At the BEEF-vdW, on RPBE's structures level, the (112) Fe₈Co₂Si surface [C2/m, #12] shows an E_ads(H) from BEEF-vdW of -0.49 eV, an E_ads(Cl) from BEEF-vdW of -1.63 eV and a BEEF-vdW adsorption energy difference (H minus Cl) of 1.14 eV.

According to BEEF-vdW, on RPBE's structures, the (112) Pt₈Te surface [I4/mmm, #139] has an E_ads(H) from BEEF-vdW of -0.36 eV, an E_ads(S) from BEEF-vdW of -1.37 eV and a BEEF-vdW adsorption energy difference (H minus S) of 1.00 eV.

At the BEEF-vdW, on RPBE's structures level, the (010) VNiAl surface [Cmcm, #63] shows an E_ads(H) from BEEF-vdW of -0.18 eV, an E_ads of OH (BEEF-vdW) of -0.69 eV and a hydrogen adsorption energy minus OH adsorption energy calculated with the BEEF-vdW functional of 0.52 eV.

At the BEEF-vdW, on RPBE's structures level, the (11-20) surface of Fe4CoAl2 [R-3m] shows an E_ads(H) from BEEF-vdW of -0.53 eV, an E_ads(N) from BEEF-vdW of -0.64 eV and a BEEF-vdW adsorption energy difference (H minus N) of 0.11 eV.